First-principles data

Q: What does r2SCAN with semicore states give for an O atom (bonded to 1 In, 1 Ga and 1 Zn at 1.87 to 2.06 Å) in a-InGaZnO4 (low density, 5.24 g/cc) (defect-free, quenched sample 5) (remark: such values missed their lab check; a learned potential made the glass)?
A: The electric quadrupole coupling constant C_Q of the O-17 nucleus is 5.05 MHz.